Crystal	Symmetry	Case	Functional	Result
Ba2AgB2O6	#12	neutral O vacancy (site 1 of 2), periodic cell with 66 atoms	DFT-PBEsol	average DOS within approximately ±0.4 eV of the Fermi level 0.116 states/eV per atom
GdPdSb	-	(10-10) surface slab, ca. 8 Å thick	DFT-PBEsol	average DOS within approximately ±0.2 eV of the Fermi level 0.261 states/eV per atom; spin polarization ratio near the Fermi energy 39.40 %; maximum spin magnetic moment on a single atom 6.965 μB